DFT results

At the PET-OMAD-S+D3(BJ) (machine-learned potential) level, InGaSeTe (space group Cm, #8) shows a wavenumber of the lowest-lying optical phonon at the Brillouin zone centre (negative if imaginary) of 33.92 cm^-1. According to r²SCAN, hafnium nitride (space group P6<sub>3</sub>/mmc, #194) (under uniaxial strain of +2.4% in the [0001] direction) has a wavenumber of the lowest-lying optical phonon at the Brillouin zone centre (negative if imaginary) of 120.8 cm^-1. According to PBE, ScPO4 (space group I-4) (+2.4% biaxial strain in the (001) plane, other dimensions held) has a wavenumber of the lowest-lying optical phonon at the Brillouin zone centre (negative if imaginary) of 108.5 cm^-1. According to MACE-MPA-0 (machine-learned potential), Ba<sub>4</sub>HfSnZr<sub>2</sub>O<sub>12</sub> (space group P4/mmm, #123) has a wavenumber of the lowest-lying optical phonon at the Brillouin zone centre (negative if imaginary) of -30.14 cm^-1. According to PET-MAD-S 1.6+D3(BJ) (machine-learned potential), PbZn<sub>5</sub>S<sub>3</sub>Se<sub>3</sub> (space group Cm, #8) has a wavenumber of the lowest-lying optical phonon at the Brillouin zone centre (negative if imaginary) of 16.40 cm^-1. At the MACE-MPA-0 (machine-learned potential) level, BaCaHfZrO6 (space group Pmmm) shows a wavenumber of the lowest-lying optical phonon at the Brillouin zone centre (negative if imaginary) of -140.8 cm^-1. According to Stillinger-Weber (force field), an atomically thin sheet of ordered Mo<sub>0.5</sub>W<sub>0.5</sub>Te<sub>2</sub> (biaxial in-plane strain ε = -1.5%) has a wavenumber of the lowest-lying optical phonon at the Brillouin zone centre (negative if imaginary) of 88.05 cm^-1. At the PET-MAD-S 1.6 (machine-learned potential) level, In5AlP4As2 (space group Cm) shows a wavenumber of the lowest-lying optical phonon at the Brillouin zone centre (negative if imaginary) of 43.87 cm^-1.